Simulation summary

Task: estimate the DFT (r2SCAN) result for Fe2MoAl (Fm-3m, #225).
Answer: reflectance dip wavelength 550 nm and reflectance at the dip minimum 53 %